First-principles data

HfO2(-111) (monoclinic, chlorinated surface, 9.2 Cl/nm²), top Hf atom (originally bonded to 4 O and 3 Cl) carrying 2 PEt3, 1.31 nm^2 surface supercell / r2SCAN+rVV10 (remark: crowded by its periodic images; includes the strain of a crowded layer) / Bader charge of the Hf atom: 2.36 e / Σq_Bader over the ligands: 0.37 e / outward displacement of the Hf atom: 3.93 Å / shortest Hf-surface bond distance, d_min: 2.55 Å / no. of Hf-surface bonds left: 3
diamond cubic Si, carbon–aluminum defect pair (C_i–Al_Si), charge 0, C2v symmetry, local vibrational mode: the 3rd highest of 3 / HSE06 at r2SCAN's lattice / ω_harm (64-site cell, 1 k-point): 539 cm-1
SiH3(a) → SiH2(a) + H(a) on the Si-terminated (111) face of CoSi2 / harmonic transition-state theory on rev-vdW-DF2 (remark: this method missed its lab check on barriers) / decadic logarithm of the forward rate coefficient in s⁻¹ at 200 °C: 9.8 / decadic logarithm of the forward rate coefficient in s⁻¹ at 300 °C: 10.3 / decadic logarithm of the forward rate coefficient in s⁻¹ at 400 °C: 10.6 / log10 k_b (s⁻¹ per site, unit coverages) at 300 °C: 8.0
Ta(CH3)I4* dissociation to TaI4* + CH3* on Al3Ta(110)-Al / harmonic transition-state theory on r2SCAN+rVV10//rev-vdW-DF2 (remark: the same calculation in rev-vdW-DF2 missed its lab check on barriers) / decadic logarithm of the forward rate coefficient in s⁻¹ at 200 °C: 7.3 / decadic logarithm of the forward rate coefficient in s⁻¹ at 300 °C: 8.2 / decadic logarithm of the forward rate coefficient in s⁻¹ at 400 °C: 8.9 / log10 k_b (s⁻¹ per site, unit coverages) at 300 °C: -0.2
elementary step cyclo[C(CH2CH3)(SiH3)CHCHCHCH]* → cyclo[C(CH2CH3)(SiH2)CHCHCHCH]* + H* on the Ni/Si-terminated NiSi(111) surface / rev-vdW-DF2 (remark: this method missed its lab check; no saddle, as the path falls straight to the products) / proposed-path barrier height above the adsorbed initial state: 0.22 eV / highest energy on the proposed pathway, relative to the vapor-phase reactant: -1.53 eV
gas-phase reaction Al(NEtMe)3 → Al(NHMe)(NEtMe)2 + C2H4 / transition-state theory on ωB97M(2)//PBE0-D3(BJ) (remark: not checked against measurements) / log10 of the first-order rate coefficient at the high-pressure limit, in s⁻¹, at 200 °C: -18.2 / log10 of the first-order rate coefficient at the high-pressure limit, in s⁻¹, at 300 °C: -12.7 / log10 of the first-order rate coefficient at the high-pressure limit, in s⁻¹, at 400 °C: -8.8
F impurity at an interstitial site in the Σ75 asymmetric GB of fcc Cu, θ = 52.2°, (3 -4 0)/(2 -11 10), stability rank 9 (of 62 sites, from the most stable down) by ML interatomic potential, 1.04 solute atoms per nm² of area / RPBE (remark: not checked against measurements) / segregation energy relative to the most stable bulk Cu site (negative = bound): -0.81 eV
a 6-atom Ru cluster on Pt(111), lowest flat-lying form / r2SCAN+rVV10 (remark: the program warned about an electronic state) / minimum Ru–Ru distance within the cluster: 2.48 Å / shortest distance to a surface Pt atom: 2.56 Å / cluster charge by Bader (QTAIM) partitioning: 1.46 e / Hirshfeld net spin population N↑ − N↓ of the cluster: 1.4 μB / adhesion energy of the cluster to the support, without cluster relaxation energy (positive = attractive): 16.95 eV
an isolated pair of neutral Cr atoms, lowest electronic state found, relative to the separate atoms / scalar-relativistic CCSD(T) (remark: not checked against measurements; less sure, as one determinant describes the pair poorly) / pair potential V(r) at r = 1.2 Å: 12.09 eV / pair potential V(r) at r = 1.3 Å: 5.039 eV / pair potential V(r) at r = 1.4 Å: 2.008 eV
the gas-phase dissociation AlH3(AsH3) → AlH2(AsH3) + H / PBE0-D3(BJ)//ωB97X-D3(BJ) (remark: not checked against measurements) / BDE at 0 K: 3.38 eV
reaction in water in which peracetic acid oxidizes the Si–Si bond of SiH2(OH)–SiH2SiH3 (a molecular model of silicon), 3 additional explicit water molecules, 1 M etchant, stepwise oxidation / ωB97M-V/SMD//B3LYP-D4 (remark: this method missed its lab check) / G_rel of the reactant complex (RC) at 25 °C, with the infinitely separated reactants set to zero: 18.4 kJ mol⁻¹ / G(TS1) − ΣG(isolated reactants) at 25 °C (Si–O bond formation and 3 H transfers): 74.0 kJ mol⁻¹ / G_rel of the intermediate (adduct, 25 °C, separated reactants as reference): 70.6 kJ mol⁻¹ / TS2 free energy at 25 °C referenced to infinitely separated reactants (Si-O bond making, Si-Si and O-O bond breaking): 85.3 kJ mol⁻¹ / ΔG of the product complex vs. separated reactants (25 °C): -512.6 kJ mol⁻¹
intermetallic Al3Zr [Pm-3m, No. 221], zirconium interstitial (Zr_i) / PBEsol + transition-state theory with r2SCAN vibrations (remark: the same calculation in r2SCAN missed its lab check on diffusion in compounds) / base-10 logarithm of the defect diffusivity in cm²/s at 300 °C: -17.4
Σ59 (553)[1-10] symmetric tilt grain boundary in CsCl-type RuAl / r²SCAN (remark: not checked against measurements) / GBE: 1.498 J/m^2 / V_exc per unit area: 0.27 Å
GaN (space group P6_3mc) doped with 9.2×10²⁰ cm⁻³ of Sn replacing 2.08% of the Ga atoms, periodically doped with neutral impurities, r2SCAN cell parameters from before doping / r²SCAN (remark: not checked against measurements) / SOC correction to E_F − E_C in a rigid-band model of the pristine host at equal electron density: 0.000 eV
OH-covered Cu2O(100) (5.6 bridging OH per nm²), a model for native Cu oxide, reaction HfI4 → HfI3* + I* (with one of the surface's OH pulled off it and onto the Hf in the product's settled form), surface cell area 1.43 nm², p = 10 Pa / transition-state theory on r2SCAN+rVV10 (remark: this method missed its lab check on sticking probabilities; a lower path may exist; the saddle covers only part of the step) / log10 of the reverse rate constant in s⁻¹ at 250 °C: 0.0 / log10 of the reaction probability per surface collision at 250 °C: 0.0
hafnon (HfSiO4), silicon on the hafnium site (Si_Hf), charge -1, spin 1/2, about C1 symmetry, nucleus: O with 2 Si at 1.65 to 1.75 Å and 1 Hf at 2.35 Å, 1.75 Å from the atom with the most spin / r2SCAN on HSE06 geometries / nuclear quadrupole coupling constant of ¹⁷O: -4.85 MHz / site spin magnetisation (Voronoi-cell integration): 0.047 electrons